Compound & Space group & Functional & Remark & Mixing enthalpy with respect to Pm GaAl3O6 and Pm GaIn3O6 [meV/atom] \\
\hline
ordered Ga0.5Al0.5InO3 & Pm & DFT-PBE & doubtful: it includes the strain energy of another functional's geometry & 93.43 \\